W₂Ru₃Ir₃ in No. 187 was studied in PET-OMat-S (machine-learned potential), where its enthalpy of formation equals -0.28 eV per atom.
NiPtF₆ in No. 148 was studied in hybrid DFT (HSE06), where its largest normal-mode wavenumber at the simulation cell's Brillouin-zone center equals 641.2 cm^-1 and its maximum atom-resolved spin moment equals 1.804 Bohr magnetons.
CuAuAl₂S₄ in No. 82 was studied in r2SCAN+rVV10 (remark: doubtful: it includes the strain energy of another functional's geometry), where its enthalpy of formation equals -0.88 eV per atom.
Within SevenNet-l3i5 (machine-learned potential), Ta₂NiPdAl₂ in No. 12 is found to have a Hill-averaged shear modulus GH of 67.76 GPa, a Young's modulus E in the Hill approximation of 180.9 GPa, a Poisson's ratio from the Hill-averaged bulk and shear moduli of 0.335, a polycrystalline longitudinal elastic wave velocity vl of 5.061 km/s, a transverse sound velocity vt of the polycrystalline aggregate of 2.523 km/s and an elastic-constant Debye temperature TD of 340.9 K.
In₅Al₂P₄As₃ in No. 160 (under biaxial strain of +0.8% in the (0001) plane) was studied in hybrid DFT (HSE06), where its volume equals 25.5 Å³/atom.
Within r2SCAN+SOC, ZrCuAg₂ in No. 119 is found to have an enthalpy of formation of 0.01 eV per atom.
Within rMS-RPBEl, La₂PtCuP₂ in No. 187 is found to have an electronic DOS in a window of about ±0.2 eV centered on the Fermi energy of 0.715 states/eV per atom.
Within r2SCAN+rVV10, Y2AgF8 in C2/m is found to have an electronic DOS in a window of about ±0.4 eV centered on the Fermi energy of 0.229 states/eV per atom.
Within r2SCAN+D3(BJ)-ATM+SOC, MgYAu₂Hg₂ in No. 164 (lattice parameters set to MgYAu₂Zn₂ values) is found to have an electronic DOS in a window of about ±0.2 eV centered on the Fermi energy of 0.376 states/eV per atom.
Cu2SiO3 in Cmc21 (+1.6% biaxial strain in the (100) plane, other dimensions held) was studied in optB88-vdW, where its computed minimum direct energy gap equals 1.081 eV.
Cs₂SeI₄ in No. 139 (under biaxial strain of +1.2% in the (001) plane) was studied in hybrid DFT (HSE06), where its lowest zone-centre optic mode frequency (negative when imaginary) equals 18.72 cm^-1.
TiSnS₂Se₂ in No. 6 (at 6 gigapascals) was studied in HSE06+D3(BJ), where its electronic DOS in a window of about ±0.2 eV centered on the Fermi energy equals 0.093 states/eV per atom.